Task: estimate the r2SCAN+rVV10 result for SnZr₂O₆ (space group Pc, #7).
Answer: magnetic moment 0.00 μB per atom

Task: estimate the r2SCAN result for SnMoBa₂As₄ (space group P1, #1).
Answer: magnetic moment 0.00 μB per atom

Task: estimate the r2SCAN result for Cu3Zn2Ga3S8 (space group P-4).
Answer: magnetic moment 0.00 μB per atom

Task: estimate the r2SCAN result for Ba6MgF14 (space group R-3).
Answer: magnetic moment 0.00 μB per atom

Q: What does r2SCAN+rVV10 give for Zr₈O₁₀N₂Se₃ (space group R3̄m, #166)?
A: The magnetic moment is 0.00 μB per atom.

Task: estimate the r2SCAN+U result for CuSnO3 (space group P-1).
Answer: magnetic moment 0.00 μB per atom

Task: estimate the r2SCAN+rVV10 result for ZrScLiON₂ (space group Imm2, #44).
Answer: magnetic moment 0.00 μB per atom

Q: What does r2SCAN give for perovskite CrScO₃?
A: The magnetic moment is 0.00 μB per atom.

Q: What does r2SCAN+rVV10 give for GeV2Se5 (space group R-3m) (remark: the magnetic order is undecided)?
A: The magnetic moment is 0.49 μB per atom.

Task: estimate the r2SCAN result for Cs4Fe2Mo2O11 (space group P21/m).
Answer: magnetic moment 0.00 μB per atom

Task: estimate the r2SCAN+U result for VMnO₄ (space group C2/c, #15).
Answer: magnetic moment 0.00 μB per atom

Task: estimate the r2SCAN+rVV10 result for Sc₃Si₄Bi₃ (space group P2₁/c, #14).
Answer: magnetic moment 0.00 μB per atom

Task: estimate the r2SCAN result for Zn₇Mn₂Mg₃K₃SbP₈ (space group Cm, #8).
Answer: magnetic moment 0.00 μB per atom

Q: What does r2SCAN give for MoLuGe (space group Cmcm, #63)?
A: The magnetic moment is 0.00 μB per atom.

Q: What does r2SCAN give for Sc₃O₅ (space group P1, #1) (remark: the magnetic order is undecided)?
A: The magnetic moment is 0.03 μB per atom.

Task: estimate the r2SCAN+rVV10 result for Bi₂AlNd (space group C222₁, #20) (remark: 4f moments left out).
Answer: magnetic moment 0.00 μB per atom

Task: estimate the r2SCAN+rVV10 result for Ir₂AsO₅ (space group C2/m, #12) (remark: the magnetic order is undecided).
Answer: magnetic moment 0.01 μB per atom

Task: estimate the PBEsol result for Ni9Cu3Ge10Si2 (space group Pm).
Answer: magnetic moment 0.00 μB per atom

Q: What does r2SCAN+rVV10 give for Nb3SbS6 (space group R3m) (remark: the magnetic order is undecided)?
A: The magnetic moment is 0.01 μB per atom.

Q: What does r2SCAN+rVV10 give for AlMn₃MoAs₄ (space group Cm, #8) (remark: the magnetic order is undecided)?
A: The magnetic moment is 0.00 μB per atom.

Q: What does r2SCAN+rVV10 give for MoInO₆ (space group P2, #3)?
A: The magnetic moment is 0.00 μB per atom.

Task: estimate the r2SCAN result for BaLaNiRuO6 (space group R3).
Answer: magnetic moment 0.00 μB per atom

Q: What does r2SCAN give for Fe₃MnB₂ (space group Fmm2, #42)?
A: The magnetic moment is 1.61 μB per atom.

Task: estimate the HSE06 result for Mn2GeWO6 (space group P21/c).
Answer: magnetic moment 0.80 μB per atom

Task: estimate the r2SCAN result for Zr6ZnO (space group P-1).
Answer: magnetic moment 0.00 μB per atom

Task: estimate the r2SCAN result for GaThSi (space group Imma, #74).
Answer: magnetic moment 0.00 μB per atom

Task: estimate the r2SCAN result for AlCu₄Li₂AsCl (space group P4/nmm, #129).
Answer: magnetic moment 0.00 μB per atom

Task: estimate the r2SCAN+rVV10 result for Ta₂MnMgSe₆ (space group P3, #143) (remark: the magnetic order is undecided).
Answer: magnetic moment 0.25 μB per atom

Task: estimate the r2SCAN result for LaV₃SiBi (space group Pmm2, #25).
Answer: magnetic moment 0.00 μB per atom

Q: What does r2SCAN+rVV10 give for Bi₂PN (space group P2, #3)?
A: The magnetic moment is 0.00 μB per atom.

Q: What does r2SCAN+U give for Co₂BaGeO₆ (space group Pbcm, #57)?
A: The magnetic moment is 0.00 μB per atom.

Task: estimate the r2SCAN result for GaAs.
Answer: magnetic moment 0.00 μB per atom